{"compound": "tetragonal In2AlMnBa", "space_group": "#123", "method": "r2SCAN+rVV10", "volume [Å³/atom]": 24.5}
{"compound": "tetragonal AuLa2Ge", "space_group": "#123", "system": "point defect Cu(Au), 1 in 8", "method": "DFT (PBEsol)", "density of states within about 0.4 eV of the Fermi level [states/eV per atom]": 0.831}
{"compound": "cubic CrKCs2Br6", "space_group": "#225", "system": "neutral point defect F(i), 30-atom cell", "method": "DFT (PBEsol)", "largest shift of a host atom [Å]": 2.624}
{"compound": "Pt3Au", "space_group": "Cmmm", "system": "Ga substituting for Au, 1 in 8", "method": "DFT (r2SCAN)", "density of states within about 0.4 eV of the Fermi level [states/eV per atom]": 0.998}
{"compound": "monoclinic TlLiCl4", "space_group": "#12", "system": "two-dimensional structure, 3 layers", "method": "r2SCAN+D3(BJ)", "calculated band gap [eV]": 2.59}
{"compound": "trigonal ordered Cs0.5K0.5ZnAs(11-20) surface", "space_group": "#164", "system": "8.4 Å film", "method": "HSE12", "calculated band gap [eV]": 1.95}
{"compound": "trigonal InMgCa", "space_group": "#157", "system": "neutral point defect Va(In) (next to 3 Ca and 6 Mg), 27-atom cell", "method": "DFT (PBEsol)", "density of states within about 0.4 eV of the Fermi level [states/eV per atom]": 0.570}
{"compound": "RuPt", "space_group": "C2/m", "method": "DFT (r2SCAN)", "lattice constant a [Å]": 4.709, "lattice constant b [Å]": 2.721, "lattice constant c [Å]": 9.155}
{"compound": "monoclinic SnPbS2(010) surface", "space_group": "#12", "system": "6.2 Å film", "method": "hybrid DFT (HSE06)", "calculated smallest direct gap [eV]": 0.947}
{"compound": "tetragonal NiRh8(001) surface", "space_group": "#139", "system": "3.8 Å film", "method": "DFT (r2SCAN)", "work function [eV]": 5.21}
{"compound": "trigonal AlAuNiZr(11-20) surface", "space_group": "#164", "system": "10.6 Å film", "method": "DFT (PBEsol)", "surface energy [J/m2]": 1.87}
{"compound": "Mg2CuGa8", "space_group": "Cmmm", "system": "Al substituting for Ga (site 2 of 3), 1 in 24", "method": "DFT (PBEsol)", "substitution energy [eV]": 0.07}
{"compound": "monoclinic Ta2GeO6", "space_group": "#9", "system": "point defect Se(O) (site 4 of 6), 1 in 24", "method": "hybrid DFT (HSE06)", "calculated widest gap near the Fermi level [eV]": 2.987, "calculated gap between filled and empty levels [eV]": 2.987}
{"compound": "Mg3Si2", "system": "film with its surfaces parallel to the (100) planes, about 8 Å thick, with Zn for the outermost Mg", "method": "TM", "work function [eV]": 3.84}
{"compound": "tetragonal Fe3RuSr4O12", "space_group": "#123", "system": "neutral point defect O(i), 40-atom cell", "method": "DFT (r2SCAN)", "spin polarisation near the Fermi level [%]": 46.47, "largest spin moment on one atom [μB]": 3.681}
{"compound": "triclinic Sn4PdNi2", "space_group": "#1", "method": "DFT (PBEsol)", "volume [Å³/atom]": 18.4}